Simulation summary

Task: estimate the PBEsol ΔSCF on r²SCAN+rVV10 geometries result for a surface Hf atom (bonded to 5 O, and to Cl of the adsorbate; 0.7 Å below the adsorbate-free surface's top heavy atom) beside the adsorbed product of the step SiCl3* → SiCl2* + Cl* (earlier: Si2Cl6 dissociates at its bond to SiCl3; SiCl3 = trichlorosilyl) on clean (-111)-oriented monoclinic HfO₂ surface (adsorption density 0.76 nm⁻²) (remark: its lab check passed, but had no case like this; the product may have lower forms; less sure for a transition metal in a compound).
Answer: binding energy offset of the hafnium 4f7/2 photoemission peak from the substrate's own peak -0.14 eV